1. VIr in Cmmm, 193Ir Mössbauer spectrum: DFT (r2SCAN) ⟨δ⟩ relative to Ir metal 1.29 mm/s
2. Ca$_3$LaIr$_8$ in P3m1, 193Ir Mössbauer spectrum: DFT (r2SCAN) ⟨δ⟩ relative to Ir metal 1.21 mm/s
3. YIr$_3$P in I4mm, 193Ir Mössbauer spectrum: DFT (r2SCAN) ⟨δ⟩ relative to Ir metal 0.31 mm/s
4. Ti$_4$NbIr$_5$ in P4/mmm, 193Ir Mössbauer spectrum: DFT (r2SCAN) ⟨δ⟩ relative to Ir metal 1.27 mm/s
5. La2NiIr3Sn4 in P-4m2, 193Ir Mössbauer spectrum: DFT (r2SCAN) ⟨δ⟩ relative to Ir metal 0.13 mm/s
6. Sm5Ir3 in P4/ncc, 193Ir Mössbauer spectrum: DFT (r2SCAN) ⟨δ⟩ relative to Ir metal 2.43 mm/s
7. Y2MnIr4Si3 in P-4m2, 193Ir Mössbauer spectrum: DFT (r2SCAN) ⟨δ⟩ relative to Ir metal 0.80 mm/s
8. WIr$_2$ in Cmcm, 193Ir Mössbauer spectrum: DFT (r2SCAN) ⟨δ⟩ relative to Ir metal 0.52 mm/s
9. Ba$_2$Ir$_3$SbO$_{12}$ in C2, 193Ir Mössbauer spectrum: DFT (r2SCAN) ⟨δ⟩ relative to Ir metal 0.05 mm/s
10. CoIr$_5$ in Amm2, 193Ir Mössbauer spectrum: DFT (r2SCAN) ⟨δ⟩ relative to Ir metal 0.16 mm/s
11. RhIr3 in Cmmm, 193Ir Mössbauer spectrum: DFT (r2SCAN) ⟨δ⟩ relative to Ir metal 0.23 mm/s
12. SrIr2Si2 in P4/nmm, 193Ir Mössbauer spectrum: DFT (r2SCAN) ⟨δ⟩ relative to Ir metal 0.69 mm/s